r²SCAN+U predicts that V2HfHgO8 [#2] has a shear modulus of 45.9 GPa and a Young's modulus of 126 GPa.
DFT (r2SCAN) predicts that Lu2Sc2SiBiTe2 [#65] has a density of 7.50 g/cm³, a cohesive energy of 4.61 eV/atom and a states at Fermi level of 0.307 per eV per atom.
DFT (r2SCAN) predicts that SnMg2GeSb4 [#82] has a density of 4.56 g/cm³, an energy above competing phases of 45 meV/atom and a cohesive energy of 2.77 eV/atom.
DFT (r2SCAN) gives PbMgSi2O6 [C2/c] a density of 5.39 g/cm³, an energy above competing phases of 12 meV/atom and a cohesive energy of 5.80 eV/atom.